First-principles data

According to rev-vdW-DF2//r2SCAN+rVV10, the reaction Ge2H6(g) → Ge2H5* + H* (dissociative adsorption) at two top atoms that face each other across a trough (bare Si and bare Si) on otherwise H-terminated Si(110) (surface cell area 1.25 nm²) (remark: r2SCAN+rVV10 missed its lab check on barriers; a barrierless path may exist) has an activation barrier relative to the adsorbed state of 0.04 eV, a ΔE‡ measured from the infinitely separated reactants of -0.46 eV, a reverse barrier height E_b,rev of 2.17 eV and an overall energy barrier (largest rise from any state to a later one) of 0.04 eV.
According to RPBE//r2SCAN+rVV10, the etch step (*Ge)SiH3 + HF(g) + H2O(g) → *GeH + H2O(g) + SiH3F(g) (HF breaking the last Si-Ge back bond, with H2O as the proton's relay) on H-terminated Ge(111) (one H per surface Ge atom) (1.25 nm² supercell) (remark: r2SCAN+rVV10 missed its lab check on barriers) has an activation barrier relative to the adsorbed reactants of 1.13 eV, a transition-state energy minus the sum of the isolated reactant energies of 0.92 eV and a reverse barrier height measured from the adsorbed product state of 1.67 eV.
According to HSE06-D3(BJ)//r2SCAN+rVV10, the reaction O-Zr(NEtMe)3* + NH2 → O-Zr(NEtMe)2(NMeCHMe)* + NH3 (hydrogen abstraction by a radical; following O-H* + Zr(NEtMe)4 → O-Zr(NEtMe)3* + HNEtMe; the grafted Zr is bonded to one O and one OH of the surface) on (101) face of α-cristobalite (SiO2) bearing 4.9 single silanols (≡Si–OH) per square nanometre (1.63 nm² surface cell) (remark: not checked against measurements; depends by tenths of an eV on whether the radical is hydrogen-bonded; depends on whether the radical takes a hydrogen bond; the saddle may be that of another motion) has an energy barrier relative to the adsorbed reactants of 0.01 eV, an energy of the activated complex with the isolated reactants taken as zero of -0.10 eV, an E_a,rev (from adsorbed products) of 0.90 eV and an overall barrier for reaction and desorption, taken as the largest uphill energy difference from any earlier to any later state of 0.20 eV.
According to HSE06-D3(BJ)//r2SCAN+rVV10, the etch step (*N)(*O)2Si(OH) + H2O(g) + H2O(g) → (*N)(*O)Si(OH)2 + *OH + H2O(g) (H2O breaking the Si-O back bond, with a second H2O as the proton's relay) on amorphous Si2N2O terminated with 1.7 NH2, 3.4 OH and 3.4 NH groups per nm² (reaction site: Si, initial bonds to O: 1.62, 1.63 and 1.63 Å, to N: 1.71 Å, bond broken: 1.63 Å, cell area: 1.18 nm²) (remark: r2SCAN+rVV10 missed its lab check on barriers; its edge-sharing tetrahedra may be unusually reactive; one patch of a glass that a learned potential made; one site of one small amorphous model; the surface is metastable, as it has a lower form) has an activation barrier relative to the adsorbed reactants of 1.17 eV, a transition-state energy minus the sum of the isolated reactant energies of -0.31 eV and a reverse barrier height measured from the adsorbed product state of 0.56 eV.
According to ωB97M-V//r2SCAN+rVV10, the reaction H(g) + CH3* → CH4(g) (abstraction by a radical) at a surface C atom on diamond(001)-2×1, otherwise covered with H (H bonded to a neighbouring C, A = 1.01 nm² per cell) (remark: r2SCAN+rVV10 missed its lab check on barriers) has an activation barrier relative to the adsorbed state of 1.46 eV, a ΔE‡ measured from the infinitely separated reactants of 1.49 eV, an activation energy of the reverse reaction starting from the adsorbed products of 2.28 eV and an energetic span of the reaction path, desorption included (largest rise from any state to a later one) of 1.49 eV.
According to r2SCAN+rVV10, the reaction Sn-O + H2O → Sn-OH + H-O of one molecule with one Sn-O bond in SnO2 (amorphous) (a single typical 2.04 Å bond between the attacked Sn (bound to 7 O) and the leaving O (bound to 3 Sn, angles to the bond 109° and 133°)) (remark: barely checked against measurements; a learned potential made the glass; other bonds change too; probably about 0.2 eV too low, to judge by coupled cluster on molecules; the search is unsure in glasses with a metal; includes the molecule's move from another atom, where it may react more easily) has an E_a (from the molecule's lowest state next to the bond) of 1.69 eV.
At the HSE06-D3(BJ)//r2SCAN+rVV10 level, the reaction Ga(CH3)3(g) → Ga(CH3)2* + CH3* (dissociative adsorption) at the two atoms of one dimer (bare As and bare As) on clean AlAs(001)-c(4×4)β (the dimer is the middle one of its block, 1.28 nm² cell) (remark: r2SCAN+rVV10 missed its lab check on barriers; a lower path may exist) shows an activation barrier relative to the adsorbed state of 1.39 eV, a ΔE‡ measured from the infinitely separated reactants of 0.62 eV, a reverse barrier height E_b,rev of 2.04 eV and an overall energy barrier (largest rise from any state to a later one) of 1.39 eV.
At the RPBE//r2SCAN+rVV10 level, the ligand transfer O* + Hacnac → O-H* + acnac* (acnac = 4-iminopent-2-en-2-olate), which hands acnac to a top Ti atom (originally bonded to 5 O) on bare rutile TiO2(110) (1.15 nm² cell) (remark: not checked against measurements; sensitive to the slab's thickness) shows an activation barrier relative to the adsorbed state of 0.68 eV, a relative energy of the transition state, with the separated reactants as zero of 0.57 eV and a transition-state energy relative to the final state, E_TS − E_FS of 0.26 eV.
According to HSE06-D3(BJ)//r2SCAN+rVV10 with a ωB97M-V cluster correction, the reaction N-H* + TiBr4 → N-TiBr3* + HBr (first ligand exchange) on β-Si3N4(0001) surface with 6.0 NH2/nm² and 6.0 NH/nm² (1.50 nm² surface cell) (remark: r2SCAN+rVV10 missed its lab check on barriers; a lower path may exist) has a barrier height above an intermediate of 0.99 eV, an energy of the activated complex with the isolated reactants taken as zero of -0.19 eV, a backward barrier from an intermediate of 0.38 eV and an overall barrier for reaction and desorption, taken as the largest uphill energy difference from any earlier to any later state of 0.99 eV.
At the rev-vdW-DF2//r2SCAN+rVV10 level, the etch step *Hf + *OH + HF(g) + NH3(g) → *Hf-F + H2O(g) + NH3(g) (HF turning OH into H2O, with NH3 as the proton's relay) on hydroxylated monoclinic HfO2(-111), with 2.3 terminal OH, 2.3 bridging OH and 2.3 H2O per nm² (1.31 nm² cell) (remark: not checked against measurements; a higher saddle may lie on the way; the saddle covers only a later part of the step) shows an activation barrier relative to the adsorbed state of 0.11 eV.
According to RPBE//r2SCAN+rVV10, the etch step *RuO3 + *Cl → RuO3Cl(g) (the Ru is an adatom, and takes Cl from the terrace) on Ru(10-10) with 6.5×10¹⁴ Cl/cm² on its terrace (surface unit cell of 0.92 nm²) (remark: not checked against measurements; a higher saddle may lie on the way; its electronic state is in doubt; r2SCAN+rVV10's magnetism here may be an artefact) has an activation energy of 0.53 eV and an E_a,rev (from the adsorbed products) of 0.84 eV.
According to r2SCAN+rVV10, the reaction O-H* + O-Si(OH)3* → (O)2Si(OH)2* + H2O (condensation; following O-H* + SiCl4 → O-SiCl3* + HCl and then O-SiCl3* + H2O → O-SiCl2(OH)* + HCl and then O-SiCl2(OH)* + H2O → O-SiCl(OH)2* + HCl and then O-SiCl(OH)2* + H2O → O-Si(OH)3* + HCl; the grafted Si is bonded to one O of the surface) on (0001) surface of α-Al2O3, hydroxylated with 15.3 bridging OH per nm² (1.37 nm² surface cell) (remark: not checked against measurements) has an activation energy of 1.39 eV, an E_a,rev (from adsorbed products) of 0.66 eV and an overall barrier for reaction and desorption, taken as the largest uphill energy difference from any earlier to any later state of 1.39 eV.
According to rev-vdW-DF2 on r2SCAN+rVV10 geometries, the reaction Si-C + CH3OH → Si-OCH3 + H-C of one molecule with one Si-C bond in hybrid organosilica glass (SiCOH) with CH2 substituted for one in four bridging oxygens (simulation cell Si32C16O48H32) (for the bond with the lowest-energy transition state found) (remark: barely checked against measurements; the glass is a bond-switching model; probably about 0.2 eV too low, to judge by coupled cluster on molecules) has an E_a (from the molecule's lowest state next to the bond) of 1.68 eV.
At the ωB97M-V//r2SCAN+rVV10 level, the reaction GeH4(g) + H* → GeH3* + H2(g) (exchange with a surface group; the molecule's Ge atom gives one of its own H atoms to the leaving group, and takes the surface's) at a surface Sn atom next to Ge on hydrogen-covered germanium (001) 2×1 surface (surface cell area 2.56 nm²) (remark: not checked against measurements) shows an activation barrier relative to the adsorbed state of 2.26 eV, a ΔE‡ measured from the infinitely separated reactants of 1.98 eV and an energetic span of the reaction path, desorption included (largest rise from any state to a later one) of 2.26 eV.
According to HSE06-D3(BJ)//r2SCAN+rVV10, the ligand transfer F* + SiCl2(CH3)2 → Cl* + SiFCl(CH3)2, which hands Cl to a top Ga atom (originally bonded to 6 F) on GaF3(01-12) surface at a six-coordinate site (surface unit cell of 2.01 nm²) (remark: r2SCAN+rVV10 missed its lab check on barriers; a barrierless path may exist; a lower path may exist; the barrier may be largely the molecule's release from another site; the saddle may be that of another motion) has an activation barrier relative to the adsorbed state of 0.89 eV, a relative energy of the transition state, with the separated reactants as zero of -0.09 eV, an E_a,rev (from the adsorbed products) of 1.73 eV and an effective barrier including desorption, defined as the largest rise from any state to a later state of 1.14 eV.
At the r2SCAN+rVV10 level, the reaction Hf-O + NH3 → Hf-NH2 + H-O of one molecule with one Hf-O bond in Hf2Si2O5N2 (amorphous) (single reaction site picked for a low TS: breaking bond 2.02 Å, first shell of attacked Hf 6 O, first shell of leaving O 2 Hf, angle at leaving atom 104°) (remark: barely checked against measurements; a learned potential made the glass; other bonds change too; probably about 0.2 eV too low, to judge by coupled cluster on molecules; the search is unsure in glasses with a metal; includes the molecule's move from another atom, where it may react more easily) shows an E_a (from the molecule's lowest state next to the bond) of 0.34 eV.